- Sb2AsS4Cl [C2/m, #12]: r2SCAN+rVV10 quadrupole coupling size (Cl) 10.2 MHz, highest NQR line (Cl) 5.61 MHz
- Zn2CrV3O8 [R-3, #148]: r2SCAN+U quadrupole coupling size (Cr) 0.342 MHz, highest NQR line (Cr) 0.171 MHz, field gradient Vzz (V) -7.53 ×10²¹ V/m², field gradient's asymmetry (V) 0.35, quadrupole coupling size (V) 9.47 MHz, highest NQR line (V) 2.00 MHz
- SrTaO2N [Pmn2_1, #31]: r2SCAN quadrupole coupling size (N) 1.48 MHz, highest NQR line (N) 1.25 MHz
- LaNiPdAl5 [Imm2, #44]: r2SCAN quadrupole coupling size (Ni) 5.65 MHz, highest NQR line (Ni) 3.06 MHz, field gradient Vzz (Pd) 1.63 ×10²¹ V/m², field gradient's asymmetry (Pd) 0.18, quadrupole coupling size (Pd) 26.1 MHz, highest NQR line (Pd) 7.77 MHz
- LaIn2Pb [P4/mmm]: r2SCAN quadrupole coupling size (In) 179 MHz, highest NQR line (In) 29.5 MHz, field gradient Vzz (Pb) 48.1 ×10²¹ V/m², field gradient's asymmetry (Pb) 0.00
- KCeBe2H8 [R-3m, #166]: r2SCAN quadrupole coupling size (Be) 0.505 MHz, highest NQR line (Be) 0.252 MHz
- Sr2CaPd [Pnma, #62]: r2SCAN quadrupole coupling size (Ca) 2.93 MHz, highest NQR line (Ca) 0.626 MHz, field gradient Vzz (Pd) -4.13 ×10²¹ V/m², field gradient's asymmetry (Pd) 0.94, quadrupole coupling size (Pd) 66.0 MHz, highest NQR line (Pd) 17.6 MHz
- La6MnSb2 [P-62m]: r2SCAN+rVV10 quadrupole coupling size (Sb) 22.0 MHz, highest NQR line (Sb) 6.59 MHz
- KBaUCl6 [P-31c]: r2SCAN+U quadrupole coupling size (Ba) 36.7 MHz, highest NQR line (Ba) 18.4 MHz, field gradient Vzz (Cl) -3.04 ×10²¹ V/m², field gradient's asymmetry (Cl) 0.76, quadrupole coupling size (Cl) 6.02 MHz, highest NQR line (Cl) 3.29 MHz
- NaBa4P3O [I4/mcm, #140]: r2SCAN+rVV10 quadrupole coupling size (Ba) 48.1 MHz, highest NQR line (Ba) 27.0 MHz, field gradient Vzz (O) -0.42 ×10²¹ V/m², field gradient's asymmetry (O) 0.00, quadrupole coupling size (O) 0.261 MHz, highest NQR line (O) 0.078 MHz
- CaTaVIr2 [I-4m2, #119]: r2SCAN quadrupole coupling size (Ta) 1937 MHz, highest NQR line (Ta) 415 MHz, field gradient Vzz (V) 2.90 ×10²¹ V/m², field gradient's asymmetry (V) 0.00, quadrupole coupling size (V) 3.65 MHz, highest NQR line (V) 0.782 MHz
- BiCuPtSe3 [P2_12_12_1, #19]: r2SCAN quadrupole coupling size (Cu) 14.1 MHz, highest NQR line (Cu) 7.06 MHz
- Mg14ZrZn [P-6m2]: r2SCAN quadrupole coupling size (Zn) 1.36 MHz, highest NQR line (Zn) 0.408 MHz
- CsLaO2 [P63/mmc]: r2SCAN quadrupole coupling size (La) 103 MHz, highest NQR line (La) 22.1 MHz, field gradient Vzz (O) 0.97 ×10²¹ V/m², field gradient's asymmetry (O) 0.00, quadrupole coupling size (O) 0.603 MHz, highest NQR line (O) 0.181 MHz
- Zr2TiIr2In3 [Amm2, #38]: r2SCAN quadrupole coupling size (Ti) 30.3 MHz, highest NQR line (Ti) 6.38 MHz
- Ca2NiRuSn4 [Amm2, #38]: r2SCAN quadrupole coupling size (Ru) 43.6 MHz, highest NQR line (Ru) 11.7 MHz
- Mo2MnSnN [P4/mmm, #123]: r2SCAN quadrupole coupling size (N) 0.585 MHz, highest NQR line (N) 0.438 MHz
- PtCuGa [C2/m, #12]: r2SCAN quadrupole coupling size (Ga) 26.5 MHz, highest NQR line (Ga) 13.4 MHz
- CsNaHg2Br6 [R-3, #148]: r2SCAN+rVV10 quadrupole coupling size (Na) 0.118 MHz, highest NQR line (Na) 0.059 MHz, field gradient Vzz (Br) -16.7 ×10²¹ V/m², field gradient's asymmetry (Br) 0.32, quadrupole coupling size (Br) 125 MHz, highest NQR line (Br) 63.5 MHz
- C9H14BrN [P2_1, #4]: r2SCAN+rVV10 quadrupole coupling size (Br) 42.7 MHz, highest NQR line (Br) 22.6 MHz
- TlYPuCl6 [P-31c, #163]: r2SCAN+U quadrupole coupling size (Cl) 7.27 MHz, highest NQR line (Cl) 3.85 MHz
- Ni2Pt2Cu [Immm, #71]: r2SCAN quadrupole coupling size (Cu) 16.5 MHz, highest NQR line (Cu) 8.27 MHz
- TiMnAl6 [P4/mmm, #123]: r2SCAN quadrupole coupling size (Mn) 25.6 MHz, highest NQR line (Mn) 7.67 MHz
- MnGeTeO6 [P312]: r2SCAN+U quadrupole coupling size (O) 6.92 MHz, highest NQR line (O) 1.91 MHz